Calculations on vacancy-mediated migration of gold in titanium monosilicide [No. 62] (substituting for Ti, with an Ti vacancy partner, cell setting b < c < a) with r2SCAN (remark: not checked against measurements) yield a solute–vacancy binding energy (positive = attractive) of 0.58 eV.
With r2SCAN, we obtain for vacancy-mediated migration of gallium in platinum dialuminide [No. 225] (replacing aluminum, with an aluminum-site vacancy as its partner) (remark: not checked against measurements) a solute–vacancy binding energy (positive = attractive) of 0.08 eV.
Calculations on vacancy-mediated migration of beryllium in Al3 Ni2 [No. 164] (replacing aluminum, with an aluminum-site vacancy as its partner) with PBEsol on r2SCAN geometries (remark: not checked against measurements) yield a solute–vacancy binding energy (positive = attractive) of 0.03 eV.
Calculations on vacancy-mediated migration of vanadium in Al1 Sc1 [No. 221] (replacing aluminum, with an aluminum-site vacancy as its partner) with optB86b-vdW on r2SCAN geometries (remark: not checked against measurements) yield a solute–vacancy binding energy (positive = attractive) of -0.09 eV.